DFT results

Q: What does r2SCAN+rVV10 give for the reaction S-S + HF → S-F + H-S of one molecule with one S-S bond in amorphous GeS2 network (at one 2.05 Å bond picked as typical, with the attacked S bonded to 1 S and 1 Ge, and the leaving S to 2 S at an angle of 107° to the bond, in the product) (remark: a learned potential made the glass)?
A: The q_Bader(attacked S) is 0.29 e, the Bader effective charge of the departing S atom is 0.01 e, the Bader charge of the molecule-derived F is -0.66 e and the Bader charge q(H) of the transferred atom is 0.02 e.